DFT results

Calculations on hexagonal Sc₃As₂Te in P6₃/mmc with TM yield a density of states within about 0.4 eV of the Fermi level of 0.296 states/eV per atom.
With vdW-DF3-opt2, we obtain for Ba2CuZn7 in P-4m2 (remark: doubtful: it relaxed to a cell whose proportions differ from the given one's by over 8%) a density of states within about 0.4 eV of the Fermi level of 0.626 states/eV per atom.
Calculations on a neutral Sc vacancy defect in cubic Sc₃TlB in Pm-3m (35-atom supercell, elemental reference states) with GGA-PBEsol yield a formation energy of 3.79 eV.
Calculations on the (11-20) surface of Ir3Pt in R-3m (6.8 Å film) with HSE03 yield a calculated band gap of 0.00 eV.